Calculated properties

When Ni9Al3C (P4/mmm) (-1.2% biaxial strain in the (001) plane) is calculated with PET-OMat-S (machine-learned potential), the volume is 10.9 Å³/atom.
When HfTi₄C₂N₃ (Imm2) (+2% equibiaxial strain in (001)) is calculated with DFT (PBE), the longest distance from Ti to its first shell of neighbours is 2.254 Å and the strain normal to the (001) plane is -1.003 %.